Q: What does optB88-vdW give for neutral antisite Ta on the Hf sublattice in Ta3HfC4 [Cmmm, orthorhombic] (32-atom supercell, referenced to the pure elements) (remark: doubtful: it includes the strain energy of another functional's geometry)?
A: The formation energy is 0.92 eV.

Q: What does mBEEF give for a neutral Ge vacancy (site 4 of 6) in Ge11C [C2] (24-atom cell, Ge-rich) (remark: doubtful: it includes the strain energy of another functional's geometry)?
A: The formation energy is 1.37 eV.

Task: estimate the r2SCAN result for a neutral Ir vacancy (next to 6 Fe and 6 Ir) in Ir2Fe [P21/m, monoclinic] (24-atom cell, Ir-rich growth conditions) (remark: doubtful: it includes the strain energy of another functional's geometry).
Answer: formation energy 1.76 eV

Task: estimate the PBEsol+D3 result for a neutral As vacancy (site 3 of 4) in ordered InP0.5As0.5 [Cm, monoclinic] (32-atom supercell, referenced to the pure elements) (remark: doubtful: it includes the strain energy of another functional's geometry).
Answer: formation energy 2.65 eV

Q: What does rVV10 give for a neutral Br vacancy (site 1 of 2) in WTlOBr4 [C2/m] (28-atom cell, from the pure elements)?
A: The formation energy is 2.59 eV.

Q: What does PBEsol give for a neutral N vacancy (site 3 of 4) in ordered Sc0.5Al0.5N [P2/m, monoclinic] (24-atom supercell, referenced to the pure elements)?
A: The formation energy is 3.61 eV.

Task: estimate the SevenNet-l3i5 (machine-learned potential) result for a neutral Zn vacancy in ZnCo2Zr3 [P4/mmm, tetragonal] (24-atom supercell, referenced to the pure elements).
Answer: formation energy 1.32 eV

Task: estimate the r2SCAN+D3(BJ)-ATM result for a neutral Sb vacancy (site 1 of 5) in Ga2In5As2Sb5 [R3m, rhombohedral] (42-atom supercell, referenced to the pure elements) (remark: doubtful: it includes the strain energy of another functional's geometry).
Answer: formation energy 2.33 eV

Q: What does r2SCAN+rVV10 give for a neutral Zn-on-Sc antisite in ScRhNiZn [F-43m] (32-atom cell, from the pure elements)?
A: The formation energy is 0.86 eV.

Task: estimate the PET-OMat-S (machine-learned potential) result for a neutral Be vacancy in BeCdSn2As4 [I-42m] (32-atom cell, from the pure elements).
Answer: formation energy 1.67 eV

Task: estimate the MACE-MPA-0 (machine-learned potential) result for a neutral Co vacancy in MgCoNi2C [P4/mmm] (30-atom cell, from the pure elements).
Answer: formation energy 0.95 eV

Q: What does N12 give for a neutral S vacancy (next to 2 Cd, 1 Hg and 1 Mg) in HgCd3Mg2S6 [Cm, monoclinic] (36-atom supercell, referenced to the pure elements) (remark: doubtful: it includes the strain energy of another functional's geometry)?
A: The formation energy is 2.22 eV.

Task: estimate the PBEsol result for a neutral Ga vacancy in GaAuSe2 [Cc, monoclinic] (32-atom supercell, referenced to the pure elements).
Answer: formation energy 3.08 eV

Task: estimate the HSE06 result for a neutral Sb vacancy (site 1 of 4) in In3AsSb2 [P3m1, trigonal] (36-atom supercell, referenced to the pure elements) (remark: doubtful: it includes the strain energy of another functional's geometry).
Answer: formation energy 2.73 eV

Q: What does r2SCAN give for a neutral Te-on-As antisite (site 1 of 2) in Y6As3TeS2 [C2/m] (36-atom cell, from the pure elements)?
A: The formation energy is 1.27 eV.

Q: What does LDA give for neutral antisite Ga on the P sublattice (next to 2 Ga and 2 In) in Ga6InP2As5 [Cm, monoclinic] (28-atom supercell, referenced to the pure elements) (remark: doubtful: it includes the strain energy of another functional's geometry)?
A: The formation energy is 1.94 eV.

Task: estimate the PBEsol result for a neutral Mg vacancy in MgRuO4 [Pnc2] (24-atom cell, from the pure elements).
Answer: formation energy 6.30 eV

Q: What does HSE06 give for a neutral Ga vacancy (site 2 of 3) in Ga3BN2P2 [P3m1, trigonal] (32-atom supercell, referenced to the pure elements) (remark: doubtful: it includes the strain energy of another functional's geometry)?
A: The formation energy is 1.18 eV.

Task: estimate the r2SCAN result for a neutral Sc vacancy in Ga2Sc2GeO8 [C2/m, monoclinic] (26-atom supercell, referenced to the pure elements).
Answer: formation energy 13.13 eV

Q: What does PBEsol give for a neutral W vacancy (site 1 of 3) in RuW5Ta6 [Immm, orthorhombic] (24-atom supercell, referenced to the pure elements) (remark: doubtful: it relaxed to a cell whose proportions differ from the given one's by over 8%)?
A: The formation energy is 2.99 eV.

Task: estimate the PET-OMat-S (machine-learned potential) result for a neutral B interstitial in W2IrPt [P4/mmm] (36-atom cell, from the pure elements).
Answer: formation energy 0.85 eV

Q: What does r2SCAN give for a neutral Rb vacancy (7-fold site) in AgRb2PS4 [P-1, triclinic] (32-atom supercell, referenced to the pure elements)?
A: The formation energy is 3.63 eV.

Q: What does PET-MAD-S 1.6 (machine-learned potential) give for a neutral Ag vacancy in ZnAg2BaF8 [P-1, triclinic] (36-atom supercell, referenced to the pure elements)?
A: The formation energy is 1.96 eV.

Q: What does PBEsol give for a neutral Mg vacancy in MgYNi4 [F-43m] (24-atom cell, from the pure elements)?
A: The formation energy is 1.56 eV.